Computed values

[DFT-r2SCAN] Pr3NiSi3 (space group Imm2): enthalpy of formation = -0.76 eV atom⁻¹
[r2SCAN+DMFT at 600 K with a fixed double counting, paramagnetic] Lu3Ru (space group Pnma): band gap of the paramagnetic state from DMFT = 0.0 eV, DMFT mass enhancement = 1.01, DMFT-calculated electronic heat capacity coefficient per f.u. = 4.6 mJ/(mol K²), max. local √⟨m_z²⟩ (DMFT) = 1.41 Bohr magnetons, max. long-lived local moment m_z (DMFT, PM phase) = 0.04 Bohr magnetons